compound	space group	theory	formation energy [eV per atom]
V2CoGa	Immm	DFT (r2SCAN)	-0.23
Sc5Co2Zn	I4/mcm	DFT (r2SCAN)	-0.19
CsRbTl2Cl4	P2/m	r²SCAN+rVV10	-1.72
Ca4ZnGa3	Pmm2	DFT (r2SCAN)	-0.46